Within G0W0's levels and their symmetry (from r²SCAN, with HSE06's spin-orbit coupling), monoclinic IrSnTe (P21/c) (start: r²SCAN) is found to have a margin of the class by G0W0 of 1.14 eV and an inversion energy by G0W0 (negative if inverted) of 1.14 eV.